Crystal, System, Theory, Remark, Log10 of the uptake rate on Mo(110) over that on hydroxylated Si3N4 (150 °C), Log10 of the uptake rate on Mo(110) over that on hydroxylated Si3N4 (250 °C), Log10 of the uptake rate on Mo(110) over that on hydroxylated Si3N4 (350 °C)
"bare Mo(110) vs. β-Si₃N₄(0001), σ(OH) = 6.0 nm⁻², σ(NH) = 6.0 nm⁻²", "initial uptake of bis(cyclopentadienyl)dihydridomolybdenum with no inhibitor, p_precursor = 10 Pa", transition-state theory on r2SCAN+rVV10 (no better than guessing on published processes), "this method missed its lab check on sticking probabilities; first steps on ideal surfaces, not a film's selectivity; the slab has a lower form; this approach missed its lab check on selectivity; uptake on Mo(110) may be too high", 14.9, 12.9, 11.4